With PBEsol, we obtain for MgCd2ZnS4 (R3m) an elastic constant C13 of 43.65 GPa, an elastic constant C33 of 107.5 GPa, an elastic constant C44 of 16.92 GPa, a Poisson's ratio (Hill average) of 0.356, a longitudinal speed of sound in a polycrystal of 4.711 km/s and a transverse speed of sound in a polycrystal of 2.226 km/s.